Formula; Symmetry; Theory; Percentage change in lattice constant a for a volume change of 1%; per cent change in b-axis length for a unit-cell volume change of 1 per cent; % change in c per 1% change in cell volume
Mg2SnGeN4; Pmn21; r2SCAN meta-GGA; 0.31; 0.34; 0.35